Simulation summary

CuPt-ordered InGaSb2 (space group R3m)
functional: DFT (r2SCAN)
lattice parameter a: 4.488 Å
length of lattice vector c: 22.06 Å

Ni2Ge (space group P63/mmc), Mo substituting for Ge, 25% Mo
functional: DFT (r2SCAN)
lattice parameter a: 4.027 Å
length of lattice vector c: 5.002 Å
average distance from the dopant site to its 11 nearest neighbors: 2.549 Å
change in average atomic volume: 1.773 %

tetragonal Zr-Ru-Rh compound Zr$_3$RuRh$_2$ (space group P4/mmm), Mn atom occupying a Ru lattice site, 1 in 4
functional: DFT (r2SCAN)
lattice parameter a: 3.262 Å
length of lattice vector c: 9.821 Å
average distance from the dopant site to its 8 nearest neighbors: 2.796 Å
change in average atomic volume: -0.619 %

yttrium monoaluminate perovskite, H atom occupying an O lattice site (5-fold site), 4.17% H
functional: hybrid DFT (HSE06)
lattice parameter a: 5.291 Å
lattice parameter b: 7.345 Å
length of lattice vector c: 5.229 Å
average distance from the dopant site to its 2 nearest neighbors: 1.998 Å
change in average atomic volume: 0.287 %

monoclinic ScSeS (space group P2$_1$)
functional: DFT (r2SCAN)
lattice parameter a: 3.866 Å
lattice parameter b: 5.026 Å
length of lattice vector c: 6.617 Å
density: 4.138 g/cm^3
mean NN distance: 2.534 Å
conventional-cell β: 103.2 degrees

A15 V3Sn (space group Pm-3n), Rh substituting for Sn, 12.5% Rh
functional: DFT (r2SCAN)
lattice parameter a: 4.911 Å
average distance from the dopant site to its 12 nearest neighbors: 2.678 Å
change in average atomic volume: -1.445 %

triclinic potassium gold cadmium selenide KAuCdSe$_2$ (space group P$\bar{1}$), Sr atom occupying a K lattice site, 1 in 6
functional: DFT (PBEsol)
lattice parameter a: 5.253 Å
lattice parameter b: 7.225 Å
length of lattice vector c: 7.495 Å
average distance from the dopant site to its 6 nearest neighbors: 3.173 Å
change in average atomic volume: -2.597 %

scheelite calcium wolframate, Mn atom occupying a Ca lattice site, 1 in 8
functional: hybrid DFT (HSE06)
lattice parameter a: 5.242 Å
length of lattice vector c: 11.31 Å
average distance from the dopant site to its 8 nearest neighbors: 2.392 Å
change in average atomic volume: -1.535 %

tetragonal HfTiNi$_2$Cu$_2$In$_2$ (space group P$\bar{4}$m2), Sn atom occupying an In lattice site (site 1 of 2), 1 in 8
functional: DFT (r2SCAN)
lattice parameter a: 4.386 Å
length of lattice vector c: 6.217 Å
average distance from the dopant site to its 8 nearest neighbors: 2.717 Å
change in average atomic volume: -0.003 %

monoclinic In$_3$AlP$_3$As (space group Cm)
functional: DFT (r2SCAN)
lattice parameter a: 8.273 Å
lattice parameter b: 8.258 Å
length of lattice vector c: 7.142 Å

monoclinic Cd$_3$ZnSe$_3$Te (space group Pm)
functional: DFT (r2SCAN)
lattice parameter a: 7.079 Å
lattice parameter b: 4.335 Å
length of lattice vector c: 7.494 Å

elemental rhodium, substitutional Sc dopant, 1 in 27
functional: DFT (r2SCAN)
lattice parameter a: 3.813 Å
average distance from the dopant site to its 12 nearest neighbors: 2.695 Å
change in average atomic volume: 1.082 %